Computed values

Calculations on the Be_Si-Oᵢ complex in 4H-SiC (4H polytype, charge -1, spin 1/2, on the quasi-cubic site of Si, about Cs symmetry, nucleus: C with 4 Si at 1.85 to 1.90 Å, 2.82 Å from the atom with the most spin, mean of 2 alike) with HSE06 hybrid DFT yield an isotropic ¹³C hyperfine coupling constant of 11.6 MHz, a ¹³C anisotropic hyperfine parameter b (A∥ = a + 2b) of 2.46 MHz, a Voronoi atomic spin population ρ of 0.021 electrons, a site-projected net spin of s character (PAW sphere) of 0.002 electrons and a p-orbital spin population in the atom's PAW sphere of 0.011 electrons.
Calculations on the Ge_C-Mg_C complex in cubic diamond (C) (charge -1, spin 1/2, about Cs symmetry, nucleus: C with 3 C at 1.45 to 1.53 Å and 1 Mg at 1.84 Å, 2.25 Å from the atom with the most spin) with r2SCAN on HSE06 geometries (remark: in a test radical the isotropic part was over 25% off the all-electron value) yield an isotropic ¹³C hyperfine coupling constant of 136 MHz and a ¹³C anisotropic hyperfine parameter b (A∥ = a + 2b) of 39.7 MHz.